DFT results

1. Ca5Bi2O2 (P4/mmm): SCAN formation energy per atom -1.97 eV/atom
2. MgCu2GeO4 (I-4): DFT-PBEsol formation energy per atom -1.37 eV/atom
3. Hf2Zr2TiN5 (I4mm): DFT-PBEsol formation energy per atom -1.88 eV/atom
4. Co3GaAlIn2 (C2/m): SevenNet-l3i5 (machine-learned potential) formation energy per atom -0.16 eV/atom